{"compound": "Mg2Al2Te2S3", "space_group": "P-3m1", "method": "r²SCAN", "total magnetic moment per atom [Bohr magnetons per atom]": 0.00}
{"compound": "Zn16ZrGe8Si7N32", "space_group": "P1", "method": "r2SCANh", "volume per atom [Å³ per atom]": 10.9}
{"compound": "SrCu2GeS4", "space_group": "P3221", "system": "(0001) surface", "method": "r²SCAN", "surface energy σ [J/m2]": 0.58}
{"compound": "CdGeN2", "space_group": "Pna21", "system": "(100) surface", "method": "DD-RSH-CAM, as a correction to r2SCAN+rVV10", "EA (DD-RSH-CAM) [eV]": 4.03, "ionisation energy of the most stable surface (DD-RSH-CAM) [eV]": 6.61}
{"compound": "Fe14AlSi", "space_group": "P4/mmm", "method": "r²SCAN", "particle elongation (Gibbs–Wulff construction)": 1, "degree of flatness of the equilibrium particle shape": 1.05, "average surface energy γ_avg of the Wulff particle [J/m2]": 2.417, "E_f of a 5 nm nanoparticle [eV/atom]": 0.112, "ECS sphericity": 0.97}
{"compound": "MgPdTe", "space_group": "F-43m", "system": "(210) face", "method": "r²SCAN", "surface energy σ [J/m2]": 0.70}
{"compound": "SrNiO3", "space_group": "Pm-3m", "method": "r²SCAN", "mass density [g/cm^3]": 5.89, "formation energy with respect to competing phases [meV/atom]": 211, "cohesive energy Ec [eV/atom]": 4.74, "DOS at EF [per eV per atom]": 0.84}
{"compound": "Pd13Al2", "space_group": "C2/m", "system": "(001) surface", "method": "r²SCAN", "work function Φ [eV]": 5.02}
{"compound": "AgInTeSe", "space_group": "Cc", "system": "(221) face", "method": "r2SCAN+rVV10", "surface energy σ [J/m2]": 0.46}
{"compound": "In24Al7SbN32", "space_group": "P1", "method": "HSEsol", "formation energy from the elements [eV/atom]": -0.28}
{"compound": "Heusler Co2FeSn", "space_group": "Fm-3m", "method": "the study of a magnetic slab (r2SCAN)", "bulk-to-surface increase in magnetic moment Δμ of the most strongly magnetic species [μB]": -0.03}
{"compound": "TiAu4", "space_group": "I4/m", "system": "(110) face", "method": "r²SCAN", "surface energy σ [J/m2]": 1.31}
{"compound": "Hf3Cu3N", "space_group": "Fd-3m", "method": "r²SCAN", "formation energy from the elements [eV/atom]": -0.70}
{"compound": "SiP2O7", "space_group": "P6_3/m", "experiment": "SiP2O7 (AIII, monoclinic, P21/c): density 3.046 g/cm³ (single crystal, X-ray density, X-ray diffraction)", "method": "r2SCAN+rVV10", "mass density [g/cm^3]": 2.94, "formation energy with respect to competing phases [meV/atom]": 13, "cohesive energy Ec [eV/atom]": 5.70}
{"compound": "K2Mo2O7", "space_group": "P-1", "system": "(001) face", "method": "the study of adsorption in HSE06 (starting from r2SCAN's structures)", "OH adsorption energy (HSE06) [eV]": 2.92}
{"compound": "Mg2Al2Se5", "space_group": "P-3m1", "method": "the RPA on parting layers (on PBEsol's orbitals, with r2SCAN+rVV10's spacing and relaxation)", "E_exf (RPA) [meV/Å²]": 10.1}